1. monoclinic Ca₂InO₆Ru (space group C2/m): r2SCAN Weiss temperature -93 K
2. orthorhombic GaLa₂Rh₂ (space group Immm): r2SCAN ρλ along the worst axis 22.3 ×10⁻¹⁶ Ω m²
3. orthorhombic DyFe₆Ga₆ (space group Immm): r2SCAN net magnetisation without the 4f contribution 13.09 μB per formula unit, magnetic polarization J with 4f moments omitted 0.83 T, Fermi-level spin polarization in percent (4f moments excluded) 47
4. BaPdSc2Se4 (space group Cmcm): HSE06 theoretical bandgap 1.06 eV
5. trigonal In₇Mg₄Zn (space group P3̄m1): r2SCAN EFG V_zz (Zn) -3.75 ×10²¹ V/m², Zn-site field-gradient asymmetry parameter 0.00, Zn NQCC (absolute value) 11.1 MHz, highest Zn NQR frequency 3.32 MHz
6. orthorhombic NiY₃Zn (space group Fmmm): r2SCAN small-sphere absorption in water over the 400–700 nm range 20 μm²/μm³, small-sphere absorption in water over the 700–1350 nm range 5.2 μm²/μm³
7. orthorhombic CrH₆KLi₂ (space group Pnnm): r2SCAN energy offset ΔE to the next same-spin valence band 0.07 eV
8. monoclinic LaLi₂Te₄Y (space group P2/m): r²SCAN+rVV10 EFG V_zz (La) 1.01 ×10²¹ V/m², La-site field-gradient asymmetry parameter 0.57, La NQCC (absolute value) 5.04 MHz, highest La NQR frequency 1.04 MHz, EFG V_zz (Y) -0.59 ×10²¹ V/m², Y-site field-gradient asymmetry parameter 0.33